1. TiCo2Ni3Al4 (space group No. 99), Pb at the Al position (site 3 of 4), 1 in 16: PET-OMat-S (machine-learned potential) substitution energy 2.94 eV